We ran PW91 on Fe6PtCo [P4/mmm] (+3% biaxial strain in the (110) plane) and found that its density of states within about 0.2 eV of the Fermi level is 0.685 states/eV per atom, its spin polarisation near the Fermi level is -42.41 % and its largest spin moment on one atom is 2.706 μB. When GeSb2Se4 [R-3m] is calculated with rev-vdW-DF2 (remark: doubtful), the density of states within about 0.2 eV of the Fermi level is 0.289 states/eV per atom. When Mg2AgCd [Fm-3m] is calculated with LDA, the density of states within about 0.2 eV of the Fermi level is 0.268 states/eV per atom and the mean Fermi velocity is 12.75 10⁵ m/s. We ran LDA on Pd2AuIn [Fm-3m] (at 10 GPa) and found that its density of states within about 0.2 eV of the Fermi level is 0.355 states/eV per atom and its mean Fermi velocity is 9.485 10⁵ m/s. When MnFe3 [C2/m] ((001) biaxial strain, ε = +1%) is calculated with PBE (remark: doubtful), the density of states within about 0.2 eV of the Fermi level is 1.358 states/eV per atom, the mean Fermi velocity is 2.423 10⁵ m/s, the spin polarisation near the Fermi level is 9.69 %, the largest spin moment on one atom is 1.978 μB, the energy relative to the unstrained cell is 2.071 meV/atom and the mean in-plane stress, positive in tension is 2.855 GPa. We ran PBEsol+SOC on Pd [Fm-3m] and found that its density of states within about 0.2 eV of the Fermi level is 2.183 states/eV per atom and its mean Fermi velocity is 2.744 10⁵ m/s. We ran PBEsol on MoZrN2 [P-6m2] and found that its density of states within about 0.2 eV of the Fermi level is 0.561 states/eV per atom and its mean Fermi velocity is 2.711 10⁵ m/s. When indium suboxide (In2O) [Pn-3m] is calculated with PBE, the density of states within about 0.2 eV of the Fermi level is 0.493 states/eV per atom. When Ag2PtO2 [R-3m] (fixed Ag2NiO2 cell) is calculated with PBE, the density of states within about 0.2 eV of the Fermi level is 0.372 states/eV per atom. When hcp titanium is calculated with PBEsol, the density of states within about 0.2 eV of the Fermi level is 1.068 states/eV per atom, the mean Fermi velocity is 2.742 10⁵ m/s, the shear modulus (Hill average) is 45.08 GPa, the Young's modulus (Hill average) is 120.1 GPa, the energy relative to the P6/mmm structure is 13.30 meV/atom and the Poisson's ratio (Hill average) is 0.332. As measured, Ti (P63/mmc) has a shear modulus of 44.8 GPa (polycrystal, 298 K), a Young's modulus of 110 GPa (hcp) and a Poisson's ratio of 0.32 (α hcp). When Bi3As5 [R3m] is calculated with r²SCAN+SOC (remark: doubtful), the density of states within about 0.2 eV of the Fermi level is 0.082 states/eV per atom. We ran revPBE on TiWO4 [Cmmm] ((001) biaxial strain, ε = -2.4%) and found that its density of states within about 0.2 eV of the Fermi level is 0.660 states/eV per atom. When Fe2Co3PtNi2 [Pmmm] is calculated with r2SCAN, the density of states within about 0.2 eV of the Fermi level is 0.650 states/eV per atom, the spin polarisation near the Fermi level is -53.99 % and the largest spin moment on one atom is 3.089 μB. When Zr2W3N5 [R-3m] (at 20 GPa) is calculated with PBE, the density of states within about 0.2 eV of the Fermi level is 0.404 states/eV per atom. When InGa2AlSe6 [R3] is calculated with PBEsol (remark: doubtful), the density of states within about 0.2 eV of the Fermi level is 0.019 states/eV per atom. When Cr2PAs [Pmn2_1] (+1% strain applied along the [010] axis) is calculated with LDA, the density of states within about 0.2 eV of the Fermi level is 0.995 states/eV per atom, the spin polarisation near the Fermi level is 35.52 % and the largest spin moment on one atom is 0.931 μB.